trigonal Zn5N3 (zinc nitride) in P-31m | DFT (r2SCAN) | volume per atom 13.0 Å³/atom
RuCuZn2 in I4/mmm | DFT (r2SCAN) | theoretical density 9.52 g/cm3 | decomposition energy (negative if stable) 64 meV atom⁻¹ | crystal binding energy relative to isolated atoms 3.36 eV per atom | electronic DOS g(E_F) 0.34 per eV per atom
Nd2PdPb in Pm | DFT (r2SCAN) | volume per atom 27.6 Å³/atom
CsCl-type CsI in Pm-3m, (321) surface | DFT (r2SCAN) | surface energy σ 0.14 J m-2
triclinic BaBiSnF7 (barium bismuth tin fluoride) in P-1 | DFT (r2SCAN) | E_f -3.05 eV per atom
Cu2S in P43212 | DFT (r2SCAN) | magnetic moment 0.00 μ_B/atom
orthorhombic LaHf4Mo2 intermetallic in Immm | DFT (r2SCAN) (remark: the magnetic order is undecided) | maximum atomic magnetic moment μ_max 0.20 μ_B | saturation magnetisation μ_0M_s 0.07 T | absolute DOS spin polarization at E_F 17 % | FM stabilisation energy against the most favourable competing order -2 meV per magnetic atom
K9SrMo5TcO24 in P1, start: r²SCAN | derived from DFT (r2SCAN) | r²SCAN bandgap before the G₀W₀ correction 3.03 eV
hexagonal Ca2MgBe6Al3As9 in P63 | DFT (r2SCAN) | magnetic moment 0.00 μ_B/atom
(001) monoclinic Ba(BF4)F surface in P21 | DFT (r2SCAN) | surface energy σ 0.24 J m-2
trigonal HfGe3 (hafnium germanide) in P-3m1 | DFT (r2SCAN) | magnetic moment 0.00 μ_B/atom
tetragonal GeTaN3 in I-4m2 | DFT (r2SCAN) (remark: the magnetic order is undecided) | maximum atomic magnetic moment μ_max 0.12 μ_B | saturation magnetisation μ_0M_s 0.04 T | absolute DOS spin polarization at E_F 75 %
cubic Ti5Cu intermetallic in Fd-3m | DFT (LDA) | magnetic moment 0.00 μ_B/atom
rhombohedral Y2Fe3Ru intermetallic in R-3m, (11-23) surface | DFT (r2SCAN) | surface energy σ 1.65 J m-2
orthorhombic Ag2InAs (silver indium arsenide) in Pmm2 | r2SCAN+rVV10 | volume per atom 22.9 Å³/atom
orthorhombic Nb2V10Au3Hg intermetallic in Pmmm, (221) surface | DFT-PBEsol | surface energy σ 2.37 J m-2
rhombohedral Ti2V3S6 (titanium vanadium sulfide) in R-3 | DFT (r2SCAN) | theoretical density 4.00 g/cm3 | decomposition energy (negative if stable) 33 meV atom⁻¹ | crystal binding energy relative to isolated atoms 5.18 eV per atom
tetragonal LiBC in I41md | hybrid DFT (HSE06) | calculated E_g 0.00 eV
orthorhombic SrCaAu2As2 (strontium calcium gold arsenide) in Pnnm | DFT (r2SCAN) | bulk modulus B 66 GPa
orthorhombic ZrV2O6 (zirconium vanadium oxide) in Aea2 | r2SCAN+U (remark: the magnetic order is undecided) | maximum atomic magnetic moment μ_max 0.79 μ_B | saturation magnetisation μ_0M_s 0.25 T | FM stabilisation energy against the most favourable competing order 0.0 meV per magnetic atom
trigonal ZnScO (zinc scandium oxide) in P-3 | PET-OMat, harmonic, on a structure that the potential relaxed and DFT didn't | frequency of the softest zone-centre optic mode with a machine-learning interatomic potential (negative when imaginary) 21 cm^-1 | highest Γ-point phonon frequency without LO-TO splitting (machine-learning potential) 728 cm^-1 | MLIP-predicted frequency of the softest cell-doubling mode (negative for an unstable mode) 10 cm^-1 | largest imaginary phonon frequency from a machine-learning potential (given as negative, 0 if none) 0 cm^-1 | phonon ω_max (MLIP) 728 cm^-1 | MLIP-predicted mean phonon wavenumber 253 cm^-1
orthorhombic BOF in Pnma | diffusion Monte Carlo on cohesion (with LDA's fixed nodes, against r2SCAN) | DMC correction to E_coh -0.01 eV per atom
orthorhombic Rh2PdSi3 (rhodium palladium silicide) in Pnma | DFT (r2SCAN) | magnetic moment 0.00 μ_B/atom
cristobalite-type BAsO4 in I-4 | the RPA on formation and cohesion (on r2SCAN's orbitals) (remark: from grey As) | RPA formation energy -1.91 eV per atom